Simulation summary

In3Bi3Se7S (R3m), +2.25% biaxial strain in the (11-20) plane
functional: DFT (PBEsol)
cell volume per atom: 29.9 Å³/atom

VN (I4/mmm), on the lattice of MnN
functional: DFT (PBEsol)
density of electronic states g(E) within roughly 0.4 eV on either side of the Fermi level: 0.834 states/eV per atom

WTe<sub>3</sub> (Cmcm)
functional: DFT-LDA
cell volume per atom: 24.2 Å³/atom

Zr<sub>4</sub>FeNi (I422)
functional: HSE06 hybrid DFT
compression modulus: 125 GPa

Sr<sub>2</sub>Au<sub>3</sub>Ag<sub>4</sub> (Fmmm), -0.75% [001] uniaxial strain
functional: r2SCAN meta-GGA
maximum first-shell Sr–neighbour separation r<sub>max</sub>: 3.779 Å
average transverse strain: 0.223 %

Co<sub>2</sub>PtAl<sub>3</sub> (Cmmm)
functional: r2SCAN+rVV10
enthalpy of formation: -0.66 eV atom⁻¹

Fe<sub>2</sub>PtNi<sub>5</sub> (Cmmm)
functional: WC
density of electronic states g(E) within roughly 0.2 eV on either side of the Fermi level: 0.729 states/eV per atom
DOS spin polarization near E<sub>F</sub>: -57.92 %
maximum site-projected spin moment: 2.893 μ_B

NaAs<sub>3</sub>O<sub>4</sub>I<sub>2</sub> (Amm2)
functional: r2SCAN meta-GGA
cell volume per atom: 18.0 Å³/atom

InBi (P21/m)
functional: DFT-LDA
remark: doubtful: it includes the strain energy of another functional's geometry
energy difference ΔE with respect to the P2/m arrangement having 50% dissimilar-atom pairs: 13.49 meV atom⁻¹

Lu<sub>2</sub>Cr<sub>2</sub>C<sub>3</sub> (C2/m), biaxially strained by +0.8% in the (100) plane
functional: r2SCAN meta-GGA
remark: doubtful: the average over energy may be far from the value at the Fermi level itself, and can even change the other way
density of electronic states g(E) within roughly 0.2 eV on either side of the Fermi level: 0.573 states/eV per atom

Fe<sub>3</sub>InCd<sub>2</sub> (P4/mmm)
functional: DFT (PBEsol)
minimum optical phonon frequency ω<sub>min</sub> at the Γ point (imaginary modes negative): 70.95 cm^-1

C6FI2N3O6 (C2), at 2 GPa
functional: r2SCAN+D4
cell volume per atom: 14.2 Å³/atom